Computed values

[r2SCAN] molybdenum mononitride [P63/mmc, No. 194], W as a dilute alloying solute (remark: it replaces Mo): solution energy at the solubility limit = 0.18 eV, volume change of the host lattice = 0.3 Å³ per solute atom
[r2SCAN] α-molybdenum monoboride, Al as a dilute alloying solute (remark: it replaces Mo): solution energy at the solubility limit = 0.74 eV, volume change of the host lattice = -1.2 Å³ per solute atom
[r2SCAN] Ir3Se8 [R-3, No. 148], Sn as a dilute alloying solute (remark: it replaces Se): solution energy at the solubility limit = 0.11 eV, volume change of the host lattice = 7.0 Å³ per solute atom
[r2SCAN+rVV10] 3R-niobium diselenide, Ta as a dilute alloying solute (remark: it replaces Nb): solution energy at the solubility limit = 0.02 eV, volume change of the host lattice = 0.3 Å³ per solute atom, μ_solute = 0.4 Bohr magnetons
[r2SCAN] AlTi2N MAX phase, Ge as a dilute alloying solute (remark: it replaces Al): solution energy at the solubility limit = 0.21 eV, volume change of the host lattice = -2.2 Å³ per solute atom
[r2SCAN] Chevrel-phase Mo3S4, Cu as a dilute alloying solute (remark: it replaces S): solution energy at the solubility limit = 1.61 eV, volume change of the host lattice = 2.6 Å³ per solute atom
[r2SCAN] epsilon-Fe2N-type tungsten semicarbide, Pt as a dilute alloying solute (remark: it replaces W): solution energy at the solubility limit = 1.82 eV, volume change of the host lattice = 1.9 Å³ per solute atom
[r2SCAN] dicobalt nitride [Pnnm, No. 58], Te as a dilute alloying solute (remark: it replaces Co): solution energy at the solubility limit = 4.62 eV, volume change of the host lattice = 15.9 Å³ per solute atom
[r2SCAN] Heusler Co2MnSi [Fm-3m], dilute Sr solute (remark: it replaces Mn): solution energy at the solubility limit = 4.90 eV, volume change of the host lattice = 14.1 Å³ per solute atom, μ_solute = -0.1 Bohr magnetons
[r2SCAN] ordered Zr0.125Ti0.875N [Fm-3m, No. 225], Cu as a dilute alloying solute (remark: it replaces Zr): solution energy at the solubility limit = 1.16 eV, volume change of the host lattice = -4.7 Å³ per solute atom
[r2SCAN] CaLaCo4B4 [P4/mmm], dilute Ti solute (remark: it replaces Ca): solution energy at the solubility limit = 2.81 eV, volume change of the host lattice = -10.4 Å³ per solute atom, μ_solute = 1.0 Bohr magnetons
[r2SCAN+rVV10] BaAs3 [C2/m], dilute Mn solute (remark: it replaces As): solution energy at the solubility limit = 1.48 eV, volume change of the host lattice = 3.5 Å³ per solute atom, μ_solute = 4.1 Bohr magnetons